According to r2SCAN, a La_Sr center in Sr₂Ag₄GaSn₃ in C222 (sublattice concentration 1/6) has a mean dopant-site bond length (CN = 16) of 3.589 Å.
At the HSE06 level, Gd₃Ag₃SiGe₂ in P6̄ (remark: doubtful: it includes the strain energy of another functional's geometry) shows a formation enthalpy of -0.64 eV/atom.
According to PET-MAD-S 1.6 (machine-learned potential), a V_Ba⁰ center (14-fold site) in Ba₃Cu₃Si₂ in R3̄m (32-atom supercell, elemental reference states) has an E_form of 0.89 eV.
At the optB88-vdW level, Zr substituting for Y in Y3Pt2Au3 in P31m (1 in 9) shows a D(E) averaged from about 0.4 eV below to about 0.4 eV above E_F of 0.584 states/eV per atom.
At the HSE06 level, the (0001) surface of Fe4CoGa2 in R-3m (5.8 Å film) (remark: doubtful: it includes the strain energy of another functional's geometry) shows a surface energy γ of 1.83 J/m2.
At the r2SCAN+D3(BJ) level, the (010) face of CaNbBi₂O₈ in Cmmm (10.7 Å thick) shows a surface energy γ of 0.79 J/m2.
At the r2SCAN+rVV10 level, FrMnSb in P4/nmm shows a maximum spin magnetic moment on a single atom of 4.396 μB.
According to HSEsol, the (101̄0) face of HfPo in P6₃/mmc (6.4 Å thick) has an EA of 3.58 eV.
At the LDA level, Cu2Ni3Ge2 in R-3m shows a D(E) averaged from about 0.2 eV below to about 0.2 eV above E_F of 0.448 states/eV per atom.
At the MACE-MPA-0 (machine-learned potential) level, AgBiOSe in P4/nmm shows a bulk modulus K of 71 GPa.
At the PBEsol level, an I_Te center (next to 1 Be and 3 Hg) in BeHg₃Te₄ in Amm2 (sublattice concentration 1/16) shows a computed HOMO-LUMO energy gap ΔE_HL of 0.000 eV.
According to PET-OMat-S (machine-learned potential), the (100) surface of CsPbBr3 in Cmcm (8.9 Å film) has a surface energy γ of 0.12 J/m2.
According to HSE06, a Bᵢ⁰ center in La₂Pd₆B in P3̄m1 (supercell size: 27 atoms) has a D(E) averaged from about 0.4 eV below to about 0.4 eV above E_F of 0.204 states/eV per atom.
At the LDA level, the (110) face of rock salt InAs in Fm3̄m (12.0 Å thick) (remark: doubtful: it includes the strain energy of another functional's geometry) shows a surface energy γ of 0.75 J/m2. Experimentally, InAs (F-43m) has a surface energy of 0.43 J/m² (single crystal, (110) face, indentation).
According to HSE06, the (010) face of CdTe in Pnma (9.5 Å thick) has a computed minimum direct energy gap of 2.303 eV. Measurements on bulk CdTe (sphalerite, F-43m) find a band gap of 1.5 eV (at Γ).
At the vdW-DF-cx level, a Fe_Ru center in TiSi2-type RuAl₂ (sublattice concentration 1/16) (remark: doubtful: it includes the strain energy of another functional's geometry) shows a substitutional energy of 1.13 eV.